Computed values

| Crystal | Symmetry | Case | Theory | Result |
|---|---|---|---|---|
| ScLuAs2O8 | I-4m2 | +3% shear strain between [001] and [100] | r2SCAN+SOC | elastic strain energy 2.693 meV per atom; shear stress τ 2.381 GPa |
| B1 PbSe | - | +1.2% biaxial strain in the (110) plane | vdW-DF2 | elastic strain energy 2.190 meV per atom; average in-plane stress (σxx + σyy)/2 (tensile > 0) 0.887 GPa |